First-principles data

| crystal | case | theory | max. bond angle Cl-La-Cl [degrees] |
|---|---|---|---|
| gaseous LaCl3(CO)⁺ | doublet, cation of: carbonyltrichlorolanthanum | ωB97X-D3(BJ) | 113 |